r²SCAN ΔSCF gives the O atom (of those within 4 Å) whose 1s level changes most at an O vacancy holding one H (charge -1; with two electrons trapped on metals) in amorphous oxide of In and Ga in the atomic ratio 1:2 (remark: not checked against measurements; a learned potential made the glass; some sites may ionize in a larger cell; some sites aren't minima in HSE06; some sites include a lasting rearrangement of the glass; most sites are probably less stable than at charge +1) a dispersion (1 s.d.) of oxygen 1s core-level shifts among 25 sites of 0.57 eV. LAK on r²SCAN geometries gives a Zn atom (bonded to 4 O; 3.39 Å from the defect) at interstitial H (charge -1; as H on metal; nearest metals Ga at 1.5 Å, Ga at 2.7 Å, Ga at 2.8 Å, Ga at 3.2 Å and Zn at 3.3 Å) in low-density a-InGaZnO4 (ρ = 5.53 g/cm³) (remark: such values missed their lab check; a learned potential made the glass; usually not the lowest form at this charge; includes a lasting rearrangement of the glass) a nuclear quadrupole coupling constant C_Q of ⁶⁷Zn of -23.9 MHz.